With r2SCAN, we obtain for the (10$\bar{2}$) facet of monoclinic SrCaMgTeO$_6$ (No. 7) a surface energy σ of 1.44 J/m2.
Calculations on triclinic Mg$_{11}$Mn$_2$O$_{13}$ (No. 2) with r2SCAN+U yield a G of 120 GPa and a modulus of elasticity in tension of 290 GPa.
Calculations on triclinic Ag$_2$HgSiTeSe$_3$ (No. 1) with r2SCAN+rVV10 yield a formation enthalpy of -0.25 eV per atom.
With HSE06, we obtain for orthorhombic BaHf$_4$N$_6$ (No. 63) a calculated E$_{gap}$ of 1.29 eV.
With r2SCAN, we obtain for tetragonal MgFeGe (No. 129) a calculated density of 5.28 g cm⁻³, a decomposition energy (negative if stable) of 43 meV atom⁻¹, an E$_{coh}$ per atom of 3.58 eV per atom and an electronic density of states at the Fermi level N(E$_F$) of 0.41 per eV per atom.
With the study of a defect (r2SCAN, against HSE06's band edges, with one trapped carrier's self-interaction removed), we obtain for Sc on the Ti site in tetragonal BaTiO$_3$ (No. 99) a defect formation energy at mid-gap under the most favorable growth conditions of -0.26 eV and an E$_{form}$ (lowest-energy defect site, midgap E$_F$, growth conditions favouring the defect) of -0.26 eV.
With r2SCAN+rVV10, we obtain for WTeO6 (P21/c) a magnetization M of 0.00 μB per atom.
With r2SCAN, we obtain for the (011) facet of orthorhombic SrPdGa$_3$ (No. 63) a surface energy σ of 0.93 J/m2.
With PBEsol, we obtain for antiperovskite Sc$_3$AlC a calculated density of 3.24 g cm⁻³, a decomposition energy (negative if stable) of -121 meV atom⁻¹ and an electronic density of states at the Fermi level N(E$_F$) of 0.13 per eV per atom.
Calculations on trigonal Mg$_3$SeS$_2$ (No. 164) with HSEsol yield a calculated minimum direct band gap of 3.91 eV, a calculated electronic band gap E$_g$ with SOC included of 2.78 eV, a calculated density of 3.30 g cm⁻³ and a decomposition energy (negative if stable) of 11 meV atom⁻¹.
With r2SCAN, we obtain for tetragonal AgVN$_2$ (No. 122) a G of 37 GPa and a modulus of elasticity in tension of 103 GPa.
Calculations on tetragonal Fe$_5$Ga$_2$Si (No. 139) with r2SCAN yield a lowest antisite pair formation energy of 0.26 eV.
Calculations on rhombohedral MnNi$_4$Al$_3$ (No. 166) with r2SCAN yield a volume per atom of 11.8 Å3/atom.
Calculations on the (100) facet of orthorhombic ZrO$_2$ (No. 29) with r2SCAN (remark: perhaps lowered by a distortion) yield a surface energy σ of 1.45 J/m2. Experiment gives ZrO2 (phase not stated) a mean surface energy of 0.6 J/m².
Calculations on orthorhombic HfWN$_2$ (No. 62) with r2SCAN yield a crystal elongation from the Wulff construction of 1, a flatness of the equilibrium crystal shape of 1.1, a fractional area of the dominant set of symmetry-equivalent faces on the Wulff polyhedron of 50 %, a weighted surface energy of the Wulff shape of 1.99 J/m2, a formation energy of a 5 nm nanoparticle of -0.979 eV per atom and a sphericity of the Wulff shape of 0.94.
Calculations on the (100) facet of monoclinic Zn$_3$O(SO$_4$)$_2$ (No. 15) with r2SCAN+rVV10 yield a surface energy σ of 0.70 J/m2.